{"compound": "extra O atom at an interstitial site near the amorphous Al2O3/amorphous In3GaZn2O8 interface", "system": "located 1.4 Å from interface 2 within a-Al2O3, at q = +2 bonded to 1 Al + 2 O, at q = -2 bonded to 3 Al + 1 In", "method": "r²SCAN", "remark": "one site in one model; a metastable level in HSE06; the glass itself may hold the carrier; the same calculation in HSE06 missed its lab check", "0/-1 CTL referenced to the VBM of amorphous In3GaZn2O8 [eV]": 0.62}
{"compound": "regular O atom (as a self-trapping site) near the interface of amorphous HfO2 on amorphous In3GaZn2O8", "system": "site with 1 Hf and 2 In neighbors in amorphous In3GaZn2O8, 1.3 Å away from interface 1", "method": "r²SCAN", "remark": "one site in one model; one charge is only metastable; the glass itself may hold the carrier; the same calculation in HSE06 missed its lab check", "+2/0 CTL referenced to the VBM of amorphous In3GaZn2O8 [eV]": -0.73}